DFT results

TiCuIn [P63mc] (on the lattice of HfCuIn) was studied in PBEsol (remark: without LO-TO splitting), where its highest zone-center phonon frequency equals 212 cm⁻¹.
Within PBEsol, Ta8AlGaGe2 [P422] (remark: without LO-TO splitting) is found to have a highest zone-center phonon frequency of 423 cm⁻¹.